DFT results

When a Zr vacancy in monoclinic ZrO$_{2}$ (P2$_{1}$/c) (charge -3, spin 1/2, about C1 symmetry, nucleus: Zr with 7 O at 2.04 to 2.29 Å, 2.06 Å from the atom with the most spin) is calculated with HSE (remark: this charge is never the stable one; the sign means little, as η is near 1), the quadrupole coupling eQVzz/h of ⁹¹Zr is 24.1 MHz and the field-gradient asymmetry η is 0.95.